formula & space group & theory & electronic DOS in a window of about ±0.4 eV centered on the Fermi energy [states/eV per atom] & spin polarization near EF [%] & largest local magnetic moment (spin contribution) [Bohr magnetons] & lab value \\
\hline
cubic VPt3 intermetallic & Pm-3m & SOGGA & 1.012 & 67.06 & 1.397 & VPt3 (phase not stated): ordered moment = 1 μB (for V, 1.7 K, atomically ordered) \\